r2SCAN predicts that Ca2PdPtIn (C2, No. 5) has a Pt–neighbour distance averaged over the 10 closest atoms of 2.996 angstrom and a Pd–neighbour distance averaged over the 10 closest atoms of 3.000 angstrom.